rutile-type ruthenium(IV) oxide; DFT-PBEsol; density of electronic states g(E) within roughly 0.2 eV on either side of the Fermi level 0.583 states/eV per atom